Calculated properties

We ran DFT-r2SCAN on Rh2InSn in I4/mmm and found that its DOS at the Fermi level (SOC included) is 0.44 per eV per atom.
We ran DFT-r2SCAN on Y2IrGa2 in C2/m and found that its DOS at the Fermi level (SOC included) is 0.49 per eV per atom.
When Ca₂InSn in P4/mmm is calculated with DFT-r2SCAN, the DOS at the Fermi level (SOC included) is 0.31 per eV per atom.
When Sr₂CuAtO₆ in I4/m is calculated with r2SCAN+U, the DOS at the Fermi level (SOC included) is 0.03 per eV per atom.
We ran DFT-r2SCAN on NiIr₂ in C2/m and found that its DOS at the Fermi level (SOC included) is 1.24 per eV per atom and its spin-orbit-corrected cohesive energy E_coh is 5.73 eV/atom.
We ran DFT-r2SCAN on CaPdAuBi in F4̄3m and found that its DOS at the Fermi level (SOC included) is 0.25 per eV per atom.
We ran DFT-r2SCAN on ScHf₃Zr₂N₆ in C2/m and found that its DOS at the Fermi level (SOC included) is 0.27 per eV per atom and its spin-orbit-corrected cohesive energy E_coh is 7.15 eV/atom.
When HfCrFe in Imma is calculated with DFT-r2SCAN, the DOS at the Fermi level (SOC included) is 0.66 per eV per atom and the spin-orbit-corrected cohesive energy E_coh is 4.74 eV/atom.
We ran DFT-r2SCAN on Hf₄PdC₂ in Cmcm and found that its DOS at the Fermi level (SOC included) is 0.42 per eV per atom.
When CePaO₄ in I4₁/amd is calculated with DFT-r2SCAN, the DOS at the Fermi level (SOC included) is 0.39 per eV per atom.
We ran DFT-r2SCAN on GdAuAl₄Ge₂ in R3̄m and found that its DOS at the Fermi level (SOC included) is 0.19 per eV per atom.
When SnSbTeSe₂ in P2₁/m is calculated with r2SCAN+rVV10, the DOS at the Fermi level (SOC included) is 0.33 per eV per atom.
We ran DFT-r2SCAN on Ba4SrBi3O12 in Im-3m and found that its DOS at the Fermi level (SOC included) is 0.15 per eV per atom.
We ran DFT-r2SCAN on NiIrP in F4̄3m and found that its DOS at the Fermi level (SOC included) is 0.52 per eV per atom and its spin-orbit-corrected cohesive energy E_coh is 5.29 eV/atom.
We ran DFT-r2SCAN on Ru₃Ir in P6₃/mmc and found that its DOS at the Fermi level (SOC included) is 0.76 per eV per atom and its spin-orbit-corrected cohesive energy E_coh is 6.24 eV/atom.
We ran DFT-r2SCAN on Zr₂Au₂In in P4/mbm and found that its DOS at the Fermi level (SOC included) is 0.49 per eV per atom.
We ran DFT-r2SCAN on SrAgSn in P6̄m2 and found that its DOS at the Fermi level (SOC included) is 0.27 per eV per atom.
When AuIn₂Se in Cmc2₁ is calculated with r2SCAN+rVV10, the DOS at the Fermi level (SOC included) is 0.16 per eV per atom.
When Ru₂HfIn in Fm3̄m is calculated with DFT-r2SCAN, the DOS at the Fermi level (SOC included) is 0.97 per eV per atom.
We ran r2SCAN+rVV10 on Y₃SbSe₂ in Immm and found that its DOS at the Fermi level (SOC included) is 0.42 per eV per atom.
We ran DFT-r2SCAN on BaSrPd2Tl4 in Amm2 and found that its DOS at the Fermi level (SOC included) is 0.45 per eV per atom.
When Y₅Ir₄In in P4/mmm is calculated with DFT-r2SCAN, the DOS at the Fermi level (SOC included) is 0.36 per eV per atom.
We ran r2SCAN+rVV10 on NbMo2Te4Se2 in R3m and found that its DOS at the Fermi level (SOC included) is 0.26 per eV per atom.
We ran DFT-r2SCAN on FeCoIr₄ in Cmc2₁ and found that its DOS at the Fermi level (SOC included) is 0.98 per eV per atom and its spin-orbit-corrected cohesive energy E_coh is 5.81 eV/atom.